Simulation summary

Crystal	Functional	Remark	Adatom adsorption energy E<sub>ads</sub> (gas-phase atom as zero, negative if bound) [eV]
single oxygen atom on the (110) face of rhodium	r2SCAN+rVV10	not checked against measurements; the slab's magnetism may be an artefact	-5.071
a single Pt adatom on Ag(100)	r2SCAN+rVV10	this method missed its lab check on metal adatoms	-4.664
single Au adatom on Al(111) with both in-plane lattice constants reduced by 1.5%	DFT-PBEsol	the same calculation in r2SCAN+rVV10 missed its lab check on metal adatoms	-3.717
single rhodium atom on the (100) face of platinum	r2SCAN+rVV10	this method missed its lab check on metal adatoms; functionals disagree on its spin	-5.160
single W adatom on Cu(100) with Mg in a quarter of its top layer	DFT-PBEsol	the same calculation in r2SCAN+rVV10 missed its lab check on metal adatoms; the adatom is metastable, as it's lower once it enters or rearranges the surface; functionals disagree on its spin; the added element's arrangement is assumed	-3.951
a single Fe adatom on monolayer MoSe2	HSE06+D3(BJ)//r2SCAN+rVV10	the same calculation in r2SCAN+rVV10 missed its lab check on metal adatoms	-0.882
single tantalum atom on the (100) face of iridium	RPBE	the same calculation in r2SCAN+rVV10 missed its lab check on metal adatoms	-8.443
a single Co adatom on Ti(0001) under 1.5% of biaxial tension	DFT-PBEsol	the same calculation in r2SCAN+rVV10 missed its lab check on metal adatoms; the adatom is metastable, as it's lower once it enters or rearranges the surface; functionals disagree on its spin	-5.749
a single Mo adatom on two layers of pseudomorphic Pd on W(110)	r2SCAN+rVV10	this method missed its lab check on metal adatoms; the adatom is metastable, as it's lower once it enters or rearranges the surface; the added element's arrangement is assumed	-4.119
lone Co adatom on two epitaxial Pd monolayers strained to the in-plane lattice of the underlying Mo(110)	DFT-PBEsol	the same calculation in r2SCAN+rVV10 missed its lab check on metal adatoms; probably depends on the cell's size; the added element's arrangement is assumed	-4.475
single Sb adatom on Si(100)-(2×1):Cl (1 Cl per Si dimer atom)	rev-vdW-DF2	not checked against measurements; the adatom is metastable, as it's lower once it enters or rearranges the surface	-0.175
single N adatom on 1L-WS<sub>2</sub>	rev-vdW-DF2	not checked against measurements; the adatom is metastable, as it's lower once it enters or rearranges the surface	-1.502
single Pb adatom on clean AlN(10-10)	DFT-PBEsol	the same calculation in r2SCAN+rVV10 missed its lab check on metal adatoms	-2.749